Computed values

1. Ba2SnSb2 in Immm: r²SCAN heat of formation -0.94 eV/atom
2. cubic Ba4P2S in Fd-3m: PET-OMAD-S (machine-learned potential) heat of formation -1.24 eV/atom
3. Sr2BiPO6 in Cmc21: PBEsol heat of formation -2.58 eV/atom
4. Sc2CoGa in P4/mmm: WC heat of formation -0.52 eV/atom
5. Hg3MgS2Se2 in Cmm2: PBEsol heat of formation -0.49 eV/atom
6. CuAuInSn2 in P3m1: AM05 heat of formation 0.07 eV/atom
7. W2S3Se in P3m1: rev-vdW-DF2 heat of formation -0.85 eV/atom
8. ScNb3C2P2 in P3m1: HSE06 heat of formation -1.02 eV/atom
9. Ga6As5Sb in P3m1: LDA heat of formation -0.27 eV/atom
10. trigonal Ti2Mn4Al3 in P-3m1: vdW-DF-C09 (remark: doubtful: it includes the strain energy of another functional's geometry) heat of formation -0.32 eV/atom
11. rhombohedral ScGaN2 in R-3m: TPSS heat of formation -1.03 eV/atom
12. orthorhombic ScB2C in Pmma: HSE06 (remark: doubtful: it includes the strain energy of another functional's geometry) heat of formation -0.47 eV/atom
13. BaZn2O3 in Cmmm: PBEsol heat of formation -1.71 eV/atom
14. trigonal Ti3Re8Al in P3m1: PBEsol heat of formation -0.14 eV/atom
15. orthorhombic NaAuO2 (sodium aurate) in Cmcm: r²SCAN (remark: doubtful: it includes the strain energy of another functional's geometry) heat of formation -0.89 eV/atom
16. tetragonal RhPt5Ag4 in P4/mmm: PBEsol heat of formation 0.04 eV/atom
17. ScCu4Sb2 in P42/mnm: LDA (remark: doubtful: it includes the strain energy of another functional's geometry) heat of formation -0.13 eV/atom
18. Mo2As2P in Imm2, Imm2 order with 10% unlike pairs: MACE-MPA-0 (machine-learned potential) heat of formation -0.26 eV/atom
19. trigonal GeBi2Sb2Te7 in P-3m1: rev-vdW-DF2 heat of formation -0.17 eV/atom
20. cubic CaRhAs in P213: rev-vdW-DF2 (remark: doubtful: it includes the strain energy of another functional's geometry) heat of formation -0.82 eV/atom
21. orthorhombic Sr4O2TeSe in Amm2: r2SCAN+rVV10 (remark: doubtful: it includes the strain energy of another functional's geometry) heat of formation -2.52 eV/atom
22. monoclinic Li2HgSiSSe3 in Cm, ordered Cm structure with 50% unlike-atom pairs: HSE06 heat of formation -0.86 eV/atom
23. tetragonal Ba2CaN2 in I4/mmm: PBEsol heat of formation -0.37 eV/atom
24. Zr2TlN MAX phase: TM (remark: doubtful: it includes the strain energy of another functional's geometry) heat of formation -1.11 eV/atom
25. tetragonal Rh5TlAl4 in P4/mmm: BEEF-vdW (remark: doubtful: it includes the strain energy of another functional's geometry) heat of formation -0.83 eV/atom
26. hexagonal Hf4GaGeC2 in P-6m2: PBEsol heat of formation -0.85 eV/atom
27. orthorhombic NaAu2As in Cmcm: PET-MAD-S 1.6+D3(BJ) (machine-learned potential) heat of formation -0.29 eV/atom
28. monoclinic Cu2WS5 in C2/m: SOGGA11 (remark: doubtful: it includes the strain energy of another functional's geometry) heat of formation -0.03 eV/atom
29. tetragonal MoTlOF2 in P4/mmm: MS0 (remark: doubtful: it includes the strain energy of another functional's geometry) heat of formation -1.59 eV/atom
30. triclinic Ag2Al2S2TeSe in P1, ordered P1 structure with 58% unlike-atom pairs: HSE06 heat of formation -0.67 eV/atom
31. cubic CoNi3S4 in P-43m: PET-OMat-S (machine-learned potential) heat of formation -0.36 eV/atom
32. orthorhombic WVS4 in Cmm2: vdW-DF3-opt1 heat of formation -1.03 eV/atom